Simulation summary

Q: What does GGA-PBEsol give for layered hexagonal phase of Al₀.₆₇Sc₀.₃₃N with a gallium cation fraction of 8.33%, constrained to stay flat (zero stress, one Al₂₈Sc₁₆Ga₄N₄₈ special quasirandom structure (SQS))?
A: The a lattice parameter is 3.437 Å and the unit-cell parameter c is 4.299 Å.

Q: What does r²SCAN + T-matrix and Boltzmann transport give for interstitial Zn in cubic BAs (F-43m) (charge +2, no free-carrier scattering) (remark: this method missed its lab check on dopants that give free carriers)?
A: The n_defect for a 10% reduction in κL at 300 K is 3.6e+17 cm⁻³ and the n_defect for a 50% reduction in κL at 300 K is 3.9e+18 cm⁻³.